First-principles data

HSE06 on r2SCAN geometries predicts that bulk GaN (P63mc) in which cadmium occupies 2.78% of the gallium positions (impurity density 1.2×10²¹ cm⁻³) (non-SOC calculation, ordered array of neutral impurities, host at its undoped r2SCAN lattice constants) (remark: not checked against measurements; its carriers are neither clearly free nor bound; the valence band edge is ill-defined) has a theoretical mean energy of the second-lowest minority-spin impurity band in the gap (above the valence band edge) of 0.46 eV, a theoretical bottom of the second-lowest minority-spin impurity band in the gap (above the valence band edge) of 0.42 eV, a theoretical top of the second-lowest minority-spin impurity band in the gap (above the valence band edge) of 0.570 eV, a filling of the second-lowest minority-spin impurity band in the gap of 25 %, a share on Cd of the second-lowest minority-spin impurity band in the gap of 12 % and a share on Cd's neighbors of the second-lowest minority-spin impurity band in the gap of 45 %. r2SCAN+rVV10//rev-vdW-DF2 predicts that the PtSi(011) surface step from PtCl₂(CO)₂* + SiI₃* to PtCl(CO)₂* + SiClI₃* (terminating layer Si, crystal axes b < a < c) (remark: the same calculation in rev-vdW-DF2 missed its lab check; a pose with a barely broken bond is lower; the path may rise further; only an estimate, as no saddle converged; the top lies below the separated reactants or products) has an activation barrier from the separately adsorbed reactants of -0.31 eV. rev-vdW-DF2 gives P in place of one Ni atom 4.0 Å below the ferromagnetic Ni(111) surface (remark: this method missed its lab check on pure metals) a substitution energy (P taken from gaseous PH3 minus 3/2 H2, Ni returned to ferromagnetic solid Ni) of -1.27 eV. rev-vdW-DF2 predicts that CH₃NCCH₂* dissociation to CH₂CNCH₂* + H* on Si-terminated IrSi(011) (cell axes ordered b < a < c) (remark: this method missed its lab check) has an activation barrier from the adsorbed reactant of 1.40 eV and an energy of the transition state relative to the gas-phase reactant of -1.25 eV. HSE06 on r2SCAN geometries gives an O atom (bonded to 1 In, 1 Ga and 2 Zn; 2.92 Å from the defect) at interstitial H (charge +1; as a hydroxyl; nearest metals Ga at 2.5 Å, Zn at 2.6 Å, In at 2.8 Å, In at 2.8 Å and In at 3.0 Å) in amorphous In-Ga-Zn-O (In:Ga:Zn = 2:2:1) (remark: such values missed their lab check; a learned potential made the glass) a quadrupole coupling C_Q of ¹⁷O of 2.29 MHz. HSE06 on r2SCAN geometries predicts that an H atom (neighbours Ga at 1.65 Å (which has 4 O), Zn at 1.75 Å (3 O); nearest O at 2.80 and 2.82 Å) at an O vacancy holding one H (charge 0; as H on metal; the missing O was bonded to 1 In, 1 Ga and 1 Zn; nearest metals Ga at 1.7 Å, Zn at 1.9 Å, Zn at 2.9 Å, In at 3.1 Å and In at 3.6 Å) in low-density a-InGaZnO₄ model with ρ = 5.24 g·cm⁻³ (remark: a learned potential made the glass; it may ionize in a larger cell) has a net s spin on the atom (in its PAW sphere) of 0.002 electrons. r2SCAN-D4//ωB97X-D3(BJ) predicts that dissociative electron ionisation of an isolated YOBr molecule into YO⁺, atomic bromine and 2 outgoing electrons (remark: not checked against measurements) has a thermochemical threshold energy at 0 K of 10.24 eV. harmonic transition-state theory on RPBE//rev-vdW-DF2 gives *CH₃NCHC → *CH₂NCHC + *H on the Co/Si-terminated CoSi(100) facet a log10 of the forward rate constant in s⁻¹ (200 °C) of -1.7, a log10 of the forward rate constant in s⁻¹ (300 °C) of 0.8, a log10 of the forward rate constant in s⁻¹ (400 °C) of 2.6 and a log10 of the backward rate constant in s⁻¹ (300 °C, per site at unit coverages) of 10.0.